Computed values

DFT (PBEsol) run on Al-site Mn at the [1-10] symmetric tilt Σ3 (111) grain boundary in CsCl-type RhAl, Γ = 1/0.61 atoms/nm² (remark: not checked against measurements) finished: lowest segregation energy, referenced to a substitutional site in bulk RhAl (negative values favour segregation) = 0.02 eV